{"formula": "CePa₂O₇", "sg": "R-3m", "xc": "r2SCAN+rVV10", "modulus of elasticity in shear [GPa]": 73, "elastic modulus (E) [GPa]": 195}
{"formula": "Hf(CN₂)₂", "sg": "Pbcn", "xc": "DFT-r2SCAN", "modulus of elasticity in shear [GPa]": 20, "elastic modulus (E) [GPa]": 54}
{"formula": "Mn4FeGa5", "sg": "P4/mmm", "xc": "DFT-r2SCAN", "modulus of elasticity in shear [GPa]": 67, "elastic modulus (E) [GPa]": 166}
{"formula": "double perovskite Sr₂YSbO₆", "xc": "DFT-r2SCAN", "modulus of elasticity in shear [GPa]": 78, "elastic modulus (E) [GPa]": 198}
{"formula": "GeSe₂", "sg": "Fd-3m", "experiment": "GeSe2 (amorphous): shear modulus = 11 GPa, Young's modulus = 27.5 GPa", "xc": "DFT-r2SCAN", "modulus of elasticity in shear [GPa]": 24, "elastic modulus (E) [GPa]": 61}
{"formula": "skutterudite Sn3Ir2Te3", "sg": "R-3", "xc": "DFT-r2SCAN", "modulus of elasticity in shear [GPa]": 58, "elastic modulus (E) [GPa]": 144}
{"formula": "Li₃AlH₆", "sg": "R-3", "xc": "DFT-r2SCAN", "modulus of elasticity in shear [GPa]": 26, "elastic modulus (E) [GPa]": 63}
{"formula": "HfTiIr", "sg": "Imma", "xc": "DFT-r2SCAN", "modulus of elasticity in shear [GPa]": 88, "elastic modulus (E) [GPa]": 229}
{"formula": "Sc4C2As", "sg": "Cmcm", "xc": "DFT-PBEsol", "modulus of elasticity in shear [GPa]": 76, "elastic modulus (E) [GPa]": 189}
{"formula": "Sc₃PdCu₈", "sg": "R-3m", "xc": "DFT-r2SCAN", "modulus of elasticity in shear [GPa]": 44, "elastic modulus (E) [GPa]": 119}